Computed values

* PdCrSnO₆ (No. 102): r²SCAN slope of E_g versus pressure 4.9 meV/GPa, calculated dE_g/d ln V -1.11 eV, calculated V(∂E_g^dir/∂V) -0.86 eV, d(log moment)/d(log volume) 0.50, bulk modulus −V(∂P/∂V) 227 GPa
* KSrI₂Br (No. 63): HSE calculated minimum direct band gap 4.91 eV, calculated fundamental gap including spin–orbit effects 4.55 eV, calculated direct gap E_g,dir with spin-orbit coupling included 4.68 eV
* Tb₃FeB₇ (No. 63): r²SCAN mean atoms-in-molecules (AIM) charge on Tb 1.50 e, mean atoms-in-molecules (AIM) charge on Fe 0.38 e, mean atoms-in-molecules (AIM) charge on B -0.70 e
* LaMg₃In₄ (No. 123): r²SCAN interband contribution to ε_2 at 3 eV 10, interband contribution to ε_2 at 5 eV 3.3
* La₂Au₄GeBi (No. 164): r²SCAN unscreened Drude plasma energy 3.48 eV, minimum Drude plasma frequency over polarization directions 2.72 eV, lowest bulk plasmon energy 12.31 eV, negative of the ratio of the real to the imaginary part of the permittivity at 633 nm 0.20, α_s (opaque sample) 44 %, luminous transmittance of a 10 nm thick film 29 %
* C₁₄H₁₀CuN₄O₆S₂ (No. 2): r²SCAN+rVV10 energy above the hull (EAH) 263 meV atom⁻¹, cohesive energy per atom 5.09 eV atom⁻¹, density ρ 1.85 g/cm^3
* BaCd(SeO₃)₂ (No. 62): r²SCAN ΔH_f -1.6 eV atom⁻¹
* SnTaS2 (P63/mmc): r²SCAN principal component of the electric field gradient at the tin site 16.4 ×10²¹ V/m², (V_xx − V_yy)/V_zz at the Sn site 0.00, principal component of the electric field gradient at the tantalum site -9.93 ×10²¹ V/m², (V_xx − V_yy)/V_zz at the Ta site 0.00, magnitude of C_Q(Ta) 761 MHz, position of the highest-frequency peak in the tantalum NQR spectrum 163 MHz
* AcIrH₄ (No. 15): r²SCAN second-order elastic constant C44 30.8 GPa, second-order elastic constant C55 16.1 GPa, second-order elastic constant C66 35.7 GPa, second-order elastic constant C15 11.9 GPa, second-order elastic constant C25 -15.9 GPa, second-order elastic constant C35 -4.6 GPa
* LaMg₂GaSn (No. 107): r²SCAN magnitude of C_Q(Mg) 2.56 MHz, position of the highest-frequency peak in the magnesium NQR spectrum 0.692 MHz, principal component of the electric field gradient at the gallium site 3.96 ×10²¹ V/m², (V_xx − V_yy)/V_zz at the Ga site 0.00, magnitude of C_Q(Ga) 16.4 MHz, position of the highest-frequency peak in the gallium NQR spectrum 8.20 MHz
* SrAg2Au3 (Cmcm): r²SCAN calculated fundamental gap including spin–orbit effects 0.00 eV
* Mg8Pd2Ag (Cm): r²SCAN principal component of the electric field gradient at the silver site 4.23 ×10²¹ V/m², (V_xx − V_yy)/V_zz at the Ag site 0.32
* K₃CdF₇ (No. 8): HSE calculated bandgap 2.7 eV
* Cu2FeGeSe4 (I-42m): r²SCAN principal component of the electric field gradient at the germanium site 0.61 ×10²¹ V/m², (V_xx − V_yy)/V_zz at the Ge site 0.12, magnitude of C_Q(Ge) 2.90 MHz, position of the highest-frequency peak in the germanium NQR spectrum 0.483 MHz, principal component of the electric field gradient at the selenium site 27.9 ×10²¹ V/m², (V_xx − V_yy)/V_zz at the Se site 0.07
* Sr2AuF6 (Cmce): r²SCAN effective mass of electrons along the crystallographic c axis 49 mₑ
* BaCu₄O₄ (No. 125): r²SCAN+U magnitude of C_Q(O) 5.38 MHz, position of the highest-frequency peak in the oxygen NQR spectrum 1.60 MHz